Simulation summary

When PoBiBr in P3m1 is calculated with PET-MAD-S 1.6+D3(BJ) (machine-learned potential) (remark: without LO-TO splitting), the ω_max(Γ) is 142 cm⁻¹.
We ran CHGNet 0.3.0+D3(BJ) (machine-learned potential) on RbFeO6I in P312 (remark: without LO-TO splitting) and found that its ω_max(Γ) is 647 cm⁻¹.
When Ti3MoGa2 in P4/mmm is calculated with PBEsol (remark: without LO-TO splitting), the ω_max(Γ) is 279 cm⁻¹.
When Ca6Sn2O in Fm-3m is calculated with PBEsol (remark: without LO-TO splitting), the ω_max(Γ) is 314 cm⁻¹.
When Zr3S2Se3Te in Cm is calculated with rVV10 (remark: without LO-TO splitting), the ω_max(Γ) is 297 cm⁻¹.
We ran PET-MAD-S 1.6 (machine-learned potential) on Ti2Ta2Nb2C3 in C2/m (remark: doubtful: it relaxed to a cell whose proportions differ from the given one's by over 8%; without LO-TO splitting) and found that its ω_max(Γ) is 656 cm⁻¹.
We ran PBEsol on Cs2RbMnO4 in Imm2 (remark: without LO-TO splitting) and found that its ω_max(Γ) is 804 cm⁻¹.
We ran PBEsol on Pd13Si2 in P-1 (remark: without LO-TO splitting) and found that its ω_max(Γ) is 359 cm⁻¹.
We ran EAM (force field) on Co2PdNi in I-4m2 (remark: without LO-TO splitting) and found that its ω_max(Γ) is 278 cm⁻¹.
When VMnRuZn in F-43m is calculated with PBEsol (remark: doubtful; without LO-TO splitting), the ω_max(Γ) is 257 cm⁻¹.
We ran MACE-MPA-0 (machine-learned potential) on D022 WNi3 (remark: without LO-TO splitting) and found that its ω_max(Γ) is 238 cm⁻¹.
When Ti6Al2C in Fm-3m is calculated with SevenNet-0 (machine-learned potential) (remark: without LO-TO splitting), the ω_max(Γ) is 491 cm⁻¹.
When Zr2Ni2Ag in P4/mbm is calculated with EAM (force field) (remark: without LO-TO splitting), the ω_max(Γ) is 290 cm⁻¹.
When CoPt4 in R-3m is calculated with MEAM (force field) (remark: without LO-TO splitting), the ω_max(Γ) is 206 cm⁻¹.
We ran MACE-MPA-0 (machine-learned potential) on Au5Cu3 in P4/mmm (remark: without LO-TO splitting) and found that its ω_max(Γ) is 183 cm⁻¹.
When Ta5W4Al in P4/mmm is calculated with PET-OMat-S (machine-learned potential) (remark: without LO-TO splitting), the ω_max(Γ) is 306 cm⁻¹.
We ran PBEsol on Ir5Al6 in Immm (remark: without LO-TO splitting) and found that its ω_max(Γ) is 397 cm⁻¹.
When La5CS4 in I4/m is calculated with PBEsol (remark: without LO-TO splitting), the ω_max(Γ) is 303 cm⁻¹.
We ran rVV10 on Cu2SnBr6 in R-3 (remark: without LO-TO splitting) and found that its ω_max(Γ) is 201 cm⁻¹.
We ran PBEsol on ScTiPd2 in P4/mmm (remark: without LO-TO splitting) and found that its ω_max(Γ) is 250 cm⁻¹.
When MgLaAu4Zn2 in R-3m is calculated with PET-MAD-S 1.6 (machine-learned potential) (remark: without LO-TO splitting), the ω_max(Γ) is 264 cm⁻¹.
When YPdNiIn in F-43m is calculated with MACE-MPA-0 (machine-learned potential) (remark: without LO-TO splitting), the ω_max(Γ) is 160 cm⁻¹.
We ran PBEsol on AuGaS2 in Cc (remark: without LO-TO splitting) and found that its ω_max(Γ) is 393 cm⁻¹.
When Sr2MgZnBi4 in I-4m2 is calculated with SevenNet-0 (machine-learned potential) (remark: without LO-TO splitting), the ω_max(Γ) is 203 cm⁻¹.
When Zr2Ge in P-62m is calculated with PBEsol (remark: without LO-TO splitting), the ω_max(Γ) is 276 cm⁻¹.
We ran rVV10 on TiSnPtS6 in Cm (remark: without LO-TO splitting) and found that its ω_max(Γ) is 376 cm⁻¹.
When MnNi2 in I41/amd is calculated with MEAM (force field) (remark: without LO-TO splitting), the ω_max(Γ) is 302 cm⁻¹.
We ran PBEsol on MgSc6Cu5 in Cmmm (remark: without LO-TO splitting) and found that its ω_max(Γ) is 310 cm⁻¹.
When SnPtO4 in C2/m is calculated with SevenNet-l3i5+D3(BJ) (machine-learned potential) (remark: without LO-TO splitting), the ω_max(Γ) is 560 cm⁻¹.
When SnHg3Se4 in I-42m is calculated with PET-OMAD-S (machine-learned potential) (remark: without LO-TO splitting), the ω_max(Γ) is 161 cm⁻¹.
When SrCaRhGa in R3m is calculated with PET-OMAD-S (machine-learned potential) (remark: without LO-TO splitting), the ω_max(Γ) is 237 cm⁻¹.
We ran PBEsol on BaAu2GaGe in P4/nmm (remark: without LO-TO splitting) and found that its ω_max(Γ) is 174 cm⁻¹.